Simulation summary

L21 FeCo2Si(110), slab thickness = 5.9 Å; DFT-PBE (remark: doubtful: it includes the strain energy of another functional's geometry); surface energy per unit area: 1.91 J/m^2
BeFeNi2 (P4/mmm), (110) surface, 5.4 Å film; DFT-PBE; surface energy per unit area: 2.36 J/m^2
Si2N2O (Cmc21), (110) surface, 4.7 Å film; DFT (LDA); surface energy per unit area: 2.07 J/m^2
GeSe2(110) (I-42d, #122), slab thickness = 6.4 Å; DFT-PBE; surface energy per unit area: 0.38 J/m^2
CuAl6 (C2/m), (100) surface, 5.6 Å film; MACE-MPA-0 (machine-learned potential); surface energy per unit area: 0.85 J/m^2
TaMn(100) (Cmmm, #65), slab thickness = 6.4 Å; DFT-PBE; surface energy per unit area: 2.35 J/m^2
NiCuAl(100) (Imm2, #44), slab thickness = 6.8 Å; DFT (LDA) (remark: doubtful: it includes the strain energy of another functional's geometry); surface energy per unit area: 2.57 J/m^2
IrCuGe2(010) (Pnnm, #58), slab thickness = 6.6 Å; DFT-PBEsol; surface energy per unit area: 1.38 J/m^2
ordered Mg0.5Cd0.5Se(10-10) (P63mc, #186), slab thickness = 3.7 Å; DFT-PBE; surface energy per unit area: 0.27 J/m^2
HgTe (F-43m), (110) surface, 9.2 Å film; PET-MAD-S 1.6 (machine-learned potential); surface energy per unit area: 0.19 J/m^2
CsCl-type RuTi(110), slab thickness = 4.4 Å; SevenNet-0 (machine-learned potential); surface energy per unit area: 1.28 J/m^2
Co2NiCu(100) (I4/mmm, #139), slab thickness = 6.9 Å; WC (remark: doubtful: it includes the strain energy of another functional's geometry); surface energy per unit area: 2.49 J/m^2
ScInAl2O6 (P-3m1), (10-10) surface, 5.6 Å film; DFT-PBEsol; surface energy per unit area: 1.01 J/m^2
NaYAsBr(11-20) (R3m, #160), slab thickness = 12.4 Å; DFT (LDA); surface energy per unit area: 0.79 J/m^2
SrNi2Ge2(101) (I4/mmm, #139), slab thickness = 7.7 Å; optB88-vdW (remark: doubtful: it includes the strain energy of another functional's geometry); surface energy per unit area: 1.06 J/m^2
MnNbP2(10-10) (P-3m1, #164), slab thickness = 11.5 Å; DFT-PBE; surface energy per unit area: 1.39 J/m^2
CaF2(111) (Fm-3m, #225), slab thickness = 6.4 Å; DFT-PBE; surface energy per unit area: 0.37 J/m^2 [experimental value: surface energy = 0.45 J/m² (single crystal, (111) face, low temperature, cleavage)]
MnVO4 (P21/c), (001) surface, 9.8 Å film; MACE-MPA-0 (machine-learned potential); surface energy per unit area: 0.64 J/m^2
NaCrSe2(11-20) (R-3m, #166), slab thickness = 7.3 Å; DFT (LDA); surface energy per unit area: 0.83 J/m^2
NiCuAl2(110) (P4/mmm, #123), slab thickness = 6.2 Å; DFT-PBE; surface energy per unit area: 1.27 J/m^2
GeSi2C2Sn(010) (Cm, #8), slab thickness = 5.2 Å; DFT-r2SCAN (remark: doubtful: it includes the strain energy of another functional's geometry); surface energy per unit area: 1.50 J/m^2
YTiGe(100) (P4/nmm, #129), slab thickness = 10.0 Å; PET-OMat-S (machine-learned potential); surface energy per unit area: 1.46 J/m^2
ordered Hf0.5Zr0.5C(110) (P4/mmm, #123), slab thickness = 4.7 Å; DFT-PBE (remark: doubtful: it includes the strain energy of another functional's geometry); surface energy per unit area: 1.73 J/m^2
ordered Cs0.8Rb0.2F(010) (C2/m, #12), slab thickness = 4.3 Å; DFT-PBE; surface energy per unit area: 0.19 J/m^2